Simulation summary

Within r2SCAN on HSE06 geometries, Y on Hf's site in monoclinic HfO2 (P21/c) (charge +1, spin 1, about C1 symmetry, nucleus: O with 3 Hf at 2.09 to 2.25 Å and 1 O at 2.38 Å, 3.87 Å from the atom with the most spin) (remark: a lower, rearranged state exists) is found to have a ¹⁷O C_Q of -6.98 MHz and a spin density integrated over the atom's Voronoi cell of 0.428 electrons.
Within DD-PBE0 on HSE06 geometries, N on O's site next to interstitial Cu in alpha-quartz SiO2 (P3221) (charge +1, spin 1/2, about C1 symmetry, nucleus: O with 2 Si at 1.64 to 1.67 Å and 1 Cu at 2.20 Å, 2.2 Å from the atom with the most spin) (remark: the sign means little, as η is near 1) is found to have a ¹⁷O C_Q of -4.87 MHz.
Cu_{Al} in sapphire (Al2O3) (charge 0, spin 1, about C3 symmetry, nucleus: O with 4 Al at 1.86 to 1.97 Å, 4.66 Å from the atom with the most spin, mean of 3 alike) was studied in r2SCAN on HSE06 geometries, where its ¹⁷O C_Q equals 2.22 MHz and its spin density integrated over the atom's Voronoi cell equals 0.011 electrons.
Within r2SCAN on HSE06 geometries, Cu_{Ga} in beta-Ga2O3 (charge +1, spin 3/2, on the Ga site with 6 O at a mean 2.00 Å, about Cs symmetry, nucleus: O with 2 Ga at 1.93 Å and 1 Cu at 2.03 Å, 2.03 Å from the atom with the most spin) is found to have a ¹⁷O C_Q of -4.19 MHz and a spin density integrated over the atom's Voronoi cell of 0.592 electrons.
Sb on Ga's site in InGaZnO4 (P2/m) (Ga and Zn ordered in rows, charge +1, spin 1/2, about Cs symmetry, nucleus: O with 1 Ga at 1.88 Å, 1 Sb at 2.02 Å and 1 Zn at 2.03 Å, 2.02 Å from the atom with the most spin, mean of 2 alike) was studied in r2SCAN on HSE06 geometries (remark: this charge is never the stable one), where its ¹⁷O C_Q equals 5.31 MHz and its spin density integrated over the atom's Voronoi cell equals 0.140 electrons.
Within r2SCAN on HSE06 geometries, V_{Si} in hafnon (HfSiO4) (charge -2, spin 1, about C2 symmetry, nucleus: O with 1 Si at 1.62 Å and 2 Hf at 2.25 to 2.27 Å, 2.22 Å from the atom with the most spin, mean of 2 alike) (remark: this charge is never the stable one) is found to have a ¹⁷O C_Q of -3.84 MHz and a spin density integrated over the atom's Voronoi cell of 0.088 electrons.
Cu on Zn's site next to N on O's site in wurtzite ZnO (P63mc) (charge +2, spin 1, about Cs symmetry, nucleus: O with 4 Zn at 1.94 to 1.97 Å, 2.89 Å from the atom with the most spin, mean of 2 alike) was studied in r2SCAN on HSE06 geometries, where its ¹⁷O C_Q equals 0.64 MHz and its spin density integrated over the atom's Voronoi cell equals 0.017 electrons.